DFT results

rutile hafnium oxide, (001)-oriented surface, 6.4 Å thick film / HSE06@PBE / electron affinity 1.9 eV; vs observed: HfO2 (phase not stated): electron affinity 2.5 eV
GeSi2N4 in P2_1/m, (010)-oriented surface, 6.0 Å thick film / PBE / ionization energy 6.1 eV
SiC (silicon carbide) in P-6m2, (11-20)-oriented surface, 10.8 Å thick film / SCAN (remark: doubtful: it includes the strain energy of another functional's geometry) / surface energy 2.0 J/m²; vs observed: SiC (hexagonal, P63mc): mean surface energy 3 J/m²
Janus SnSSe in P3m1, sheet, 1 layer / SCAN (remark: doubtful) / electron affinity 5.4 eV
MnPtSb in P4_2/mmc / LDA (remark: doubtful: it includes the strain energy of another functional's geometry) / formation energy 0.0 eV per atom
TiCoNiAl in P4mm, (110)-oriented surface, 8.3 Å thick film / LDA / work function 4.6 eV
CoNiSi2 in P21, (001) surface, 8.8 Å film / MACE-MPA-0 (machine-learned potential) / surface energy 1.5 J/m²
HfNbCN in R3m, (11-20)-oriented surface, 6.3 Å thick film / r2SCAN / density of states within about 0.2 eV of the Fermi level 0.397 states/eV per atom
MoSTe in P3m1, P-on-Te substitution (P_Te) (site 3 of 4), site fraction 1/12 / PBE+D3(BJ) / substitution energy 0.4 eV
LiSbSe2 in Cm, (010) surface, 11.2 Å film / PBE / electron affinity 4.6 eV
Cd2PCl in P3m1, (11-20)-oriented surface, 8.6 Å thick film / r2SCAN / ionization energy 5.5 eV
BiSbSe2Te in C2/m, 2D sheet, 1L / PBE+D3(BJ) / electron affinity 4.7 eV
CsRbScTlCl6 in F-43m / PBEsol / density 3.485 g/cm³ / mean distance to the nearest neighbour 2.797 Å / lattice constant a 10.90 Å / mean distance from Cs to its 12 nearest neighbours 3.864 Å / mean distance from Rb to its 12 nearest neighbours 3.864 Å
ordered CdAs0.5P1.5 in C2, In-on-Cd substitution (In_Cd), site fraction 1/8 / AM05 (remark: doubtful: it includes the strain energy of another functional's geometry) / substitution energy 0.4 eV
γ-copper(I) iodide, neutral missing Cu atom (V_Cu), 32-atom host supercell, I-rich regime / PET-OMat-S+D3(BJ) (machine-learned potential) / formation energy -1.3 eV
PtPdSi in P-62m / PET-OMAD-S (machine-learned potential) / shear modulus (Hill average) 55.94 GPa / Young's modulus (Hill average) 154.1 GPa / elastic constant C11 292.9 GPa / elastic constant C12 201.6 GPa / elastic constant C13 175.4 GPa / elastic constant C33 225.1 GPa